Calculations on a surface Pd atom (bonded to 2 H and 9 Pd; 0.1 Å above the adsorbate-free surface's top heavy atom) beside reacted AsH3 (split into As (on Pd) and 3 × H (on Pd)) on bare Pd(111) (coverage 0.95 per nm²) with r2SCAN+rVV10 (remark: other products may be lower) yield a Pd–H bond length of 1.81 Å, a shortest Pd–Pd bond length of 2.76 Å and a maximum bond distance r_max(Pd–Pd) of 2.82 Å.